Calculated properties

HSE06 on r2SCAN geometries predicts that a Zn atom (bonded to 4 O; 2.91 Å from the defect) at interstitial H (charge -1; as a hydroxyl; nearest metals In at 2.6 Å, In at 2.7 Å, In at 2.7 Å, Zn at 2.9 Å and Zn at 3.1 Å) in amorphous In-Zn oxide (In:Zn = 1:1) (remark: such values missed their lab check; a learned potential made the glass; metals trap two of the electrons, and in HSE06 such forms are almost never as stable as charge +1; includes a lasting rearrangement of the glass) has a quadrupole coupling C_Q of ⁶⁷Zn of 13.0 MHz.
r2SCAN+rVV10//rev-vdW-DF2 predicts that the reaction SiH* → H* + Si* on Ru(0001) precovered with 11.8 F per nm² (1.02 nm² cell) (remark: the same calculation in rev-vdW-DF2 missed its lab check on clean surfaces' barriers; an adsorbed state may be short-lived; only an estimate, as no saddle converged) has an activation barrier from the adsorbed reactant of 0.78 eV.
LAK on r2SCAN geometries gives an O atom (bonded to 3 In at 2.12 to 2.18 Å) in a-In-Zn-O (cation ratio In:Zn = 5:1) (defect-free, quenched sample 1) (remark: such values missed their lab check; a learned potential made the glass) a quadrupole coupling C_Q of ¹⁷O of 5.45 MHz.
scalar-relativistic ωB97M-V gives an isolated pair of neutral Al and K atoms (lowest electronic state found, relative to the separate atoms) (remark: not checked against measurements) an interaction energy (0.9 Å apart) of 113.7 eV, an interaction energy (1 Å apart) of 79.97 eV, an interaction energy (1.1 Å apart) of 54.69 eV, an interaction energy (1.2 Å apart) of 37.21 eV, an interaction energy (1.3 Å apart) of 25.50 eV and an interaction energy (1.4 Å apart) of 17.75 eV.
harmonic transition-state theory on rev-vdW-DF2 predicts that the decomposition of chemisorbed or physisorbed NH₂ to surface-bound NH and H on N/Ti-terminated TiN(100) (remark: this method missed its lab check on barriers) has a log10 of the forward rate constant in s⁻¹ (200 °C) of -3.4, a log10 of the forward rate constant in s⁻¹ (300 °C) of -0.6, a log10 of the forward rate constant in s⁻¹ (400 °C) of 1.3 and a log10 of the backward rate constant in s⁻¹ (300 °C, per site at unit coverages) of 8.9.
HSE06 at r2SCAN's lattice gives the H-F pair (Hᵢ–F_O) in m-hafnium dioxide (charge -2, at a 4-fold site of O, C1 symmetry, local vibrational mode: the highest of 3) a harmonic wavenumber of 1702 cm-1.
ωB97M-V//ωB97X-D3(BJ) gives gaseous C2H5 (name: ethyl radical) (remark: more diffuse functions might bind the anion more; the ion is at best metastable) a C 2p share of the extra electron's orbital in the relaxed anion of 81 %, a H 1s share of the extra electron's orbital in the relaxed anion of 8 %, a C 2s share of the extra electron's orbital in the relaxed anion of 8 % and a root-mean-square radius of the extra electron's orbital in the relaxed anion of 1.6 Å.
HSE06 predicts that the vacancy-Na pair (V_Mg–Na_Mg) in magnesia (in its lowest form at each charge) (remark: not checked against measurements) has a transition level above valence band (+1/0) of 0.32 eV, a pressure coefficient of the transition level's height above the valence band (+1/0) of -5 meV/GPa and a pressure coefficient of the transition level's depth below the conduction band (+1/0) of 69 meV/GPa.
PBEsol + Landauer transport predicts that H_i at the Σ9(221)[11̄0] STGB in NiAl (CsCl type) (1.35 solute atoms per nm²) (remark: the same calculation in r2SCAN missed its lab check on pure metals' clean boundaries; a lower structure may exist; may not be converged) has a specific resistance added to the clean boundary's of 0 fΩ m², a specific resistance of 1.06 fΩ m², a mean electron reflection probability of 52.9 % and a Landauer conductance per area of 0.5009 ×10¹⁵ S/m².
LAK gives orthorhombic Y₂CuGe₆ in Amm2 (r2SCAN structure, axes b < a < c) a ballistic conductance per area (across the (111) plane) of 0.300 ×10¹⁵ S/m².
rev-vdW-DF2//r2SCAN+rVV10 predicts that the reaction [C7H5O]* + HfCp(NMe2)3 → NMe2* + [C7H5O]Hf(C5H5)(NMe2)2* (HfCp(NMe2)3 = (cyclopentadienyl)tris(dimethylamido)hafnium) at a full inhibitor layer of benzaldehyde (bound by benzaldehyde → C7H5O* + ½ H2; 2.0 per nm²) on bare W(110) slab (1.48 nm² cell) (remark: not checked against measurements) has a transition-state energy (relative to the separated reactants) of 1.02 eV, an activation barrier (from the adsorbed state) of 1.82 eV and a reaction energy (from the separated reactants to the adsorbed products) of -0.84 eV.
LAK on r2SCAN geometries predicts that an O atom (bonded to 2 In and 1 Ga; 3.60 Å from the defect) at interstitial H (charge +1; as a hydroxyl; nearest metals Zn at 2.4 Å, In at 2.6 Å, Ga at 2.6 Å, In at 2.7 Å and In at 2.8 Å) in amorphous In-Ga-Zn-O (In:Ga:Zn = 10:1:1) (remark: such values missed their lab check; a learned potential made the glass) has a quadrupole coupling C_Q of ¹⁷O of 2.39 MHz.
r2SCAN gives an O atom (neighbours Ga at 1.82 Å (which has 3 O), Zn at 1.94 Å (4 O), In at 2.07 Å (5 O); 2.84 Å from the defect) at an O vacancy (charge 0; the missing O was bonded to 2 In and 1 Ga; nearest metals In at 1.7 Å, Ga at 1.7 Å, In at 1.8 Å, Zn at 3.4 Å and In at 3.8 Å) in low-density non-crystalline InGaZnO₄ (mass density 4.75 g/cm³) (remark: such values missed their lab check; a learned potential made the glass) a quadrupole coupling C_Q of ¹⁷O of 4.78 MHz and a field-gradient asymmetry η of 0.81.
r2SCAN+rVV10//rev-vdW-DF2 gives the surface step H₂O* + Cl* ⟶ HCl* + OH* on NiSi₂(111) terminated by Si (remark: the same calculation in rev-vdW-DF2 missed its lab check; a lower minimum lies just before the saddle; the top lies below the separated reactants or products) an activation barrier from the separately adsorbed reactants of 0.22 eV.
r2SCAN+rVV10 predicts that the reaction O-H* + HfCl4 → O-HfCl3* + HCl at a full inhibitor layer of trimethoxy(propyl)silane (bound by Si(nPr)(OMe)3 + H* → SiC5H13O2* + CH4O; 2.8 per nm²) on a-SiO₂ with an OH site density of 4.1 sites/nm² (1.45 nm² cell) (remark: an unconfirmed saddle; one patch of a glass that a learned potential made; the slab has a lower form) has a Bader charge of the reacting O atom at the transition state of -1.50 e, a Bader charge of the reacting H atom at the transition state of 0.60 e, a Bader charge of the reacting Hf atom at the transition state of 2.58 e and a Bader charge of the reacting Cl atom at the transition state of -0.70 e.
r2SCAN predicts that t-phase (P42/nmc) HfO₂ with an uncompensated O-vacancy concentration of 3.12% of O sites (clamped to the polar phase's (001) plane at 0% biaxial strain, in its own lowest orientation, Hf32O62 cell) (remark: the same calculation in r2SCAN+rVV10 missed its lab check; the tetragonal cell has distorted in this method) has an energy relative to the polar Pca21 film of 66.6 meV per formula unit.
r2SCAN on HSE06 geometries predicts that a vacancy of In in zinc-blende InP in F-43m (charge -2, spin 1/2, about C3v symmetry, nucleus: In with 4 P at 2.56 Å, 4.79 Å from the atom with the most spin, mean of 3 alike) (remark: the isotropic part lacks core polarization; in a test radical the isotropic part was over 25% off the all-electron value) has an isotropic ¹¹⁵In hyperfine coupling a of -14.6 MHz and an axial ¹¹⁵In hyperfine coupling b (A∥ = a + 2b) of -0.54 MHz.
PBE0-D3(BJ) on r2SCAN+rVV10 geometries predicts that the reaction Si-O + H2O → Si-OH + H-O of one molecule with one Si-O bond in Hf₂Si₂O₅N₂ (amorphous) (lowest found in a search over such bonds) (remark: the same calculation in r2SCAN+rVV10 missed its lab check on reaction energies; a learned potential made the glass; the search is unsure in glasses with a metal; includes a lasting rearrangement of the glass) has a reaction energy (from the free gas and the empty glass, negative if favourable) of -1.15 eV.
B2GP-PLYP-D3(BJ)//ωB97X-D3(BJ) predicts that the gas-phase dissociative ionization e⁻ + TiCp(OH)2 → Ti(OH)2 + Cp⁺ + 2 e⁻ (remark: not checked against measurements) has a thermochemical threshold energy at 0 K of 12.25 eV.
r2SCAN on HSE06 geometries predicts that Si on Hf's site in HfSiO4 in I41/amd (charge +1, spin 1/2, about C1 symmetry, nucleus: O with 1 Si at 1.67 Å and 1 Hf at 2.15 Å, with the most spin) (remark: a lower, rearranged state exists) has a quadrupole coupling eQVzz/h of ¹⁷O of -9.98 MHz and a net spin on the atom (in its Voronoi cell) of 0.616 electrons.
r2SCAN+rVV10 gives an isolated molybdenum adatom on the (111) surface of iridium subjected to 1.5% tensile biaxial strain a distance to the nearest Ir atom (at its lowest site) of 2.35 Å, a height above the clean surface's outermost atom (at its lowest site) of 1.66 Å, a Bader charge (at its lowest site) of 0.84 e, a magnitude of its Hirshfeld spin moment (at its lowest site) of 0.00 μB and an energy in the hcp hollow less that in the fcc hollow of -0.239 eV.
LAK on r2SCAN geometries gives an O atom (bonded to 2 In and 1 Ga; 3.28 Å from the defect) at interstitial H (charge +1; as a hydroxyl; nearest metals In at 2.6 Å, In at 2.7 Å, In at 2.8 Å, Ga at 2.9 Å and In at 3.5 Å) in amorphous In-Ga oxide (In:Ga = 3:1) (remark: such values missed their lab check; a learned potential made the glass) a quadrupole coupling C_Q of ¹⁷O of 5.25 MHz.
r2SCAN+rVV10 predicts that the etch step *AlF + *NH + HF(g) → *AlF-F + *NH-H (HF splitting its H-F bond over AlF and NH) on AlN(101̄0) with each surface Al terminated by one F and each surface N by one H (0.93 nm² cell) has a theoretical gap of the thin slab with its surface states (before the step) of 5.27 eV, a theoretical gap of the thin slab with its surface states (at the transition state) of 5.27 eV and a theoretical gap of the thin slab with its surface states (with the products adsorbed) of 5.27 eV.
RPBE//rev-vdW-DF2 gives *Mo(NO) → *Mo + *NO on Mo(111) (remark: this method puts whole depositions too far uphill) a reaction energy (each species adsorbed separately) of -0.04 eV.
rev-vdW-DF2 gives the Ge_Ir defect 3.5 Å beneath the Si-terminated (011) surface of IrSi (axes b < a < c) (remark: a whole plane shifted sideways, so it may depend on the slab's size) a height of Ge above the clean surface's top atoms of -3.30 Å, a displacement of Ge from the lattice site of 0.23 Å, a distance from Ge to the nearest Si of 2.55 Å, a distance from Ge to the nearest Ir of 2.61 Å, a Bader charge of Ge of 0.28 e and a largest displacement of a host atom of 0.48 Å.
r2SCAN+rVV10 gives Hf on Al's site in AlSb in F-43m (remark: the spin is unsure) a unpaired electrons (charge +1) of 0.0, a unpaired electrons (charge 0) of 1, a unpaired electrons (charge -1) of 2 and a local moment on the Hf atom (charge -1, in its PAW sphere) of 0.81 μB.
rev-vdW-DF2 predicts that the reaction Rh(acac)3(g) + 3/2 H2(g) → Rh(s) + 3 CH3CCH(g) + 3 CH2CO(g) + 3 H2O(g) (acac: acetylacetonate) (remark: this method missed its lab check, putting depositions too far uphill) has an electronic reaction energy of 9.37 eV, a reaction free energy with each gas at 1 bar (200 °C) of 3.27 eV, a reaction free energy with each gas at 1 bar (300 °C) of 2.10 eV and a reaction free energy with each gas at 1 bar (400 °C) of 0.95 eV.
LAK + Boltzmann transport with a constant mean free path predicts that L12 YPt3 in Pm-3m (r2SCAN structure) (remark: not checked against measurements) has a transverse orbital magnetoresistance Δρ/ρ (averaged over three axes, with field times mean free path at 100 T nm) of 0.92 %, a transverse orbital magnetoresistance Δρ/ρ (averaged over three axes, with field times mean free path at 1000 T nm) of 26 %, a longitudinal orbital magnetoresistance Δρ/ρ (averaged over three axes, with field times mean free path at 100 T nm) of 0.55 % and a longitudinal orbital magnetoresistance Δρ/ρ (averaged over three axes, with field times mean free path at 1000 T nm) of 24 %.
LAK + Boltzmann transport with a constant mean free path predicts that Ta6Zn7 in R-3m (r2SCAN structure) (remark: the same calculation in r2SCAN missed its lab check) has an ordinary weak-field Hall coefficient at 295 K (negative if electron-like) (field along a) of -0.220 ×10⁻¹⁰ m³/C, an ordinary weak-field Hall coefficient at 295 K (negative if electron-like) (field along c) of -32.1 ×10⁻¹⁰ m³/C and an ordinary weak-field Hall coefficient at 295 K (negative if electron-like) (averaged over directions) of -10.8 ×10⁻¹⁰ m³/C.
HSE06 on r2SCAN geometries predicts that an H atom (neighbours Zn at 1.67 Å (which has 3 O), In at 1.96 Å (4 O); nearest O at 2.57 and 2.77 Å) at interstitial H (charge -1; as H on metal; nearest metals Zn at 1.7 Å, In at 2.0 Å, Zn at 3.0 Å, In at 3.0 Å and Zn at 3.5 Å) in amorphous In-Ga-Zn-O (In:Ga:Zn = 2:1:3) (remark: such values missed their lab check, which had only other elements; a learned potential made the glass; usually not the lowest form at this charge) has a quadrupole coupling C_Q of ²H of 0.064 MHz and a field-gradient asymmetry η of 0.23.
r2SCAN+rVV10 predicts that ZrO₂ in the monoclinic P21/c phase with cation-site fractions of 3.12% Al and 3.12% Sc and a compensating O-site vacancy fraction of 1.56% (stress-free, one quasi-random Zr30AlScO63 cell) has a density of 5.693 g/cm³ and an effective polar phonon frequency of 348 cm-1.
LAK gives a Mo vacancy in a stack of amorphous Al2O3 between Mo(110) electrodes (in the electrode's outer plane at interface 1, at a site bonded to 3 Al + 10 Mo, 8.9×10¹³ per cm²) (remark: one site in one model; the defect moves or rebonds away from this site; includes a wider rearrangement of the stack; only its sign was checked against measurements) a shift of the electron barrier (positive if the effective work function rises) of 0.47 eV.